* gas-phase dissociative ionization e⁻ + GaH2(OEt) → GaH(OEt)⁺ + H + 2 e⁻: B2GP-PLYP-D3(BJ)//ωB97X-D3(BJ) (remark: not checked against measurements) 0 K thermochemical limit for the reaction 10.16 eV
* [Cu(NH3)(OH)(H2O)3]⁺(aq), square pyramidal, doublet: B3LYP-D4/C-PCM with no outer waters O–H distance for the bond involving the most positive hydrogen atom 0.972 Å, zero-point vibrational energy 325.3 kJ/mol, copper coordination number (CN) 5
* α-Al2O3 [R-3c], aluminum-site tungsten, charge +3, no free-carrier scattering, 1e20 defects/cm³: PBEsol (partly with r2SCAN force constants) + T-matrix and Boltzmann transport (remark: the same calculation in r2SCAN missed its lab check on dopants that give free carriers; the defect's scattering is probably a little low) mean phonon scattering rate at 2 THz due solely to defect-induced IFC changes 1.5 ns⁻¹, mean phonon scattering rate at 3 THz due solely to defect-induced IFC changes 8.7 ns⁻¹, mean phonon scattering rate at 4 THz due solely to defect-induced IFC changes 37 ns⁻¹, mean phonon scattering rate at 6 THz due solely to defect-induced IFC changes 230 ns⁻¹, mean phonon scattering rate at 8 THz due solely to defect-induced IFC changes 210 ns⁻¹, mean phonon scattering rate at 12 THz due solely to defect-induced IFC changes 200 ns⁻¹
* gas-phase dissociative ionization e⁻ + TaCl4(NEtMe) → TaCl3(NEtMe)⁺ + Cl + 2 e⁻: PBE0-D3(BJ)//ωB97X-D3(BJ) (remark: not checked against measurements) 0 K thermochemical limit for the reaction 10.09 eV
* free pair of neutral oxygen and ruthenium atoms, lowest electronic state found: scalar-relativistic r2SCAN E_HOMO at R = 0.15 Å -5.94 eV, E_HOMO at R = 0.2 Å -3.71 eV, E_HOMO at R = 0.25 Å -3.78 eV, E_HOMO at R = 0.3 Å -3.98 eV, E_HOMO at R = 0.35 Å -4.20 eV, E_HOMO at R = 0.4 Å -4.15 eV
* amorphous indium gallium zinc oxide with an atomic ratio of In:Ga:Zn = 2:1:1, O atom (bonded to 1 In, 1 Ga and 2 Zn; 3.34 Å from the defect) at an O vacancy holding one H (charge +1; as H on metal; the missing O was bonded to 3 In and 1 Zn; nearest metals Zn at 1.9 Å, In at 2.2 Å, In at 2.4 Å, In at 2.6 Å and In at 3.5 Å): HSE06 on r2SCAN geometries (remark: such values missed their lab check; a learned potential made the glass) ¹⁷O quadrupole coupling C_Q (eQV_zz/h) 2.62 MHz
* fcc Cu: RPBE (remark: not checked against measurements) Drude plasma frequency squared, (ħω_p,D)² 76.5 eV²
* pristine Mo(110), reaction EtSH → SEt* + H* (by S-H scission; EtSH = ethanethiol), 1.12 nm² cell: RPBE//r2SCAN+rVV10 (remark: r2SCAN+rVV10 missed its lab check on barriers) E_a from the adsorbed state 0.20 eV, transition-state energy relative to the separated reactants -0.68 eV
* free-standing (-101) slab of monoclinic (P21/c) ZrO2 with 10 cation layers, bare: r2SCAN+rVV10 (remark: not checked against measurements) E_surf (mean of both faces) 1.65 J/m², excess energy over the monoclinic bulk crystal (space group P21/c) 364.9 meV per cation, magnitude of the vacuum-level step across the film 0.00 eV
* D513 Cu2Al3(11-20) roughened by a half-monolayer strip of its own atoms between two straight steps, steps about 14.2 Å apart, 142 Å² surface cell: r2SCAN + Boltzmann transport (remark: this method missed its lab check on pure metals) surface diffuseness 1 − p (0 = fully specular) 0.619, resistivity increase due to surface scattering times film thickness, per surface, for thick films, averaged over the direction of current flow 17.58 μΩ cm nm, single-surface contribution to Δρ·d in a thick film with [0001] current parallel to the steps 21.33 μΩ cm nm, surface-induced resistivity increment times thickness, Δρ_s·d, per surface (thick film, transport along [1-100], perpendicular to the steps) 13.80 μΩ cm nm
* anatase TiO2 [I41/amd], interstitial P, in the growth that favours it most, with chemical potentials relative to the elements of 0 eV for P: r2SCAN with HSE06 band edges + a hydrogenic model with r2SCAN's band mass (remark: a lower state may be missing; not checked against measurements) formation energy in the +4 charge state with the Fermi level at the valence band maximum -11.50 eV
* RuCpEt(CO)2 adsorbed on TiN(111), with a full layer of O in the places of the next N, coverage 1.08 per nm², intact: r2SCAN+rVV10 (remark: not checked against measurements; an idealized termination) E_ads (negative for stable adsorption) -0.65 eV
* alpha-quartz SiO2 [P3_221], pair made of an oxygen monovacancy and silicon-site zirconium, charge -1, spin 1/2, about C1 symmetry, nucleus: Si with 4 O at 1.58 to 1.63 Å, 3.27 Å from the atom with the most spin: HSE06 (remark: the isotropic part lacks core polarization) ²⁹Si principal hyperfine coupling constant (smallest in magnitude) -18.4 MHz, ²⁹Si principal hyperfine coupling constant (intermediate in magnitude) -18.8 MHz, largest-magnitude principal component of A(²⁹Si) -21.9 MHz
* 3-atom Ti cluster on Ru(0001), with a full layer of H in fcc hollows, lowest form found, including any reaction with the surface: RPBE (remark: the same calculation in r2SCAN+rVV10 missed its lab check; it reacts with the surface, and a lower structure may well be missing) energy gain per atom on clustering of isolated adatoms (positive if clustering is favourable) 0.54 eV, E_form per atom (vs. bulk metal) -0.41 eV, average binding energy per atom of the supported cluster, free-atom reference (positive = bound) 5.23 eV
* rutile SnO2 [P42/mnm], Zn on Sn's site, in its lowest form at each charge: HSEsol (remark: the supercell may bias an open shell's anisotropy; not checked against measurements) linear strain dependence of the formation energy under in-plane biaxial tension on (001), defect charge -1, Fermi level pinned at the valence band edge -64 meV/%, linear coefficient of E_f(ε) for uniaxial stress in the [100] direction, ε > 0 in tension, charge state -1, ε_F at the VBM -13 meV/%
* hydroxylated β-Ga2O3(010), with 5.8 terminal OH and 5.8 bridging OH per nm², C atom (in C6H18HfN3; bonded to 3 H and N; one of 6 alike) of the adsorbed product of the step O-H* + Hf(NMe2)4 → O-Hf(NMe2)3* + HNMe2, coverage 0.73 per nm²: r2SCAN ΔSCF on r2SCAN+rVV10 geometries (remark: its lab check passed, but had no case like this; the product may have lower forms) C 1s core ionization energy (relative to the vacuum level of the surface with no adsorbate, calibrated using one experimental peak) 290.06 eV